BN (F-43m), O on N's site, charge 0, spin 1/2, about Td symmetry, nucleus: B with 3 N at 1.53 Å and 1 O at 1.65 Å, with the most spin, mean of 4 alike | DFT-HSE06 (remark: this charge is never the stable one; may not be the lowest state of this charge; not fully relaxed; the cell is far too small for this state; in a test radical the isotropic part was over 25% off the all-electron value) | boron-11 hyperfine tensor eigenvalue closest to zero: 0.85 MHz | intermediate-magnitude principal value of the ¹¹B hyperfine tensor: 0.85 MHz | ¹¹B principal hyperfine component A_zz (largest in magnitude): 9.09 MHz | core polarisation term of the ¹¹B isotropic HFCC: -4.25 MHz
zinc-blende SiC, B_Si, 3C polytype, charge 0, spin 1/2, about C3v symmetry, nucleus: B with 3 C at 1.65 to 1.66 Å, part of the defect, 2.42 Å from the atom with the most spin | DFT-HSE06 (remark: in a test radical the isotropic part was over 25% off the all-electron value) | boron-11 hyperfine tensor eigenvalue closest to zero: 2.25 MHz | intermediate-magnitude principal value of the ¹¹B hyperfine tensor: -4.33 MHz | ¹¹B principal hyperfine component A_zz (largest in magnitude): -4.33 MHz | core polarisation term of the ¹¹B isotropic HFCC: -0.42 MHz
α-quartz SiO2 (P3221), As_Si-B_Si, charge +1, spin 1/2, about C1 symmetry, nucleus: B with 4 O at 1.38 to 1.51 Å, part of the defect, 1.49 Å from the atom with the most spin | DFT-HSE06 (remark: HSE06, which gave the structure, may spread the hole too far; in a test radical the isotropic part was over 25% off the all-electron value) | boron-11 hyperfine tensor eigenvalue closest to zero: -17.0 MHz | intermediate-magnitude principal value of the ¹¹B hyperfine tensor: -18.8 MHz | ¹¹B principal hyperfine component A_zz (largest in magnitude): -25.6 MHz | core polarisation term of the ¹¹B isotropic HFCC: 1.89 MHz
wurtzite GaN (P63mc), B on Ga's site next to interstitial N, charge +1, spin 1, about Cs symmetry, nucleus: B with 4 N at 1.60 to 1.65 Å, part of the defect, 1.61 Å from the atom with the most spin | DFT-HSE06 (remark: in a test radical the isotropic part was over 25% off the all-electron value) | boron-11 hyperfine tensor eigenvalue closest to zero: 11.2 MHz | intermediate-magnitude principal value of the ¹¹B hyperfine tensor: 11.5 MHz | ¹¹B principal hyperfine component A_zz (largest in magnitude): 26.5 MHz | core polarisation term of the ¹¹B isotropic HFCC: -2.60 MHz